DFT results

outward diffusion of oxygen at the Si/Ti-terminated C54-TiSi2(131) surface, a < b < c setting, O coverage 1.4 nm⁻², outward, lowest-energy site ≤ 2.15 Å deep → lowest-energy surface site
functional: rev-vdW-DF2
remark: not checked against measurements; run without spin, though it may be magnetic
energy barrier for the entire pathway, neglecting zero-point vibrational energy: 0.14 eV
ΔE_ZPE (transition state minus initial state): -0.02 eV
rate prefactor ν at 300 °C: 5.8e+12 s⁻¹

hydroxyl-terminated beta-Ga2O3 (010) surface carrying 5.8 OH/nm² at terminal sites and 5.8 OH/nm² at bridging sites, O atom (in C4H13N2OSn; bonded to H and Sn, and to Ga of the surface) of the adsorbed product of the step O-Sn(NMe2)3* + H2O → O-Sn(NMe2)2(OH)* + HNMe2 (earlier: Sn(NMe2)4 binds at O-H and loses NMe2 as HNMe2), areal coverage of 0.73 per square nanometer
functional: r2SCAN ΔSCF on r2SCAN+rVV10 geometries
remark: its lab check passed, but had no case like this; the product may have lower forms
O 1s binding energy (referenced to the vacuum level of the adsorbate-free surface, calibrated to one measured line): 536.74 eV
oxygen 1s core-electron binding energy shift (ΔCEBE) from the same level in the substrate: 1.00 eV
initial-state term of ΔE_B(O 1s) relative to the substrate line: 0.31 eV
relaxation contribution to the O 1s chemical shift with respect to the substrate peak: 0.69 eV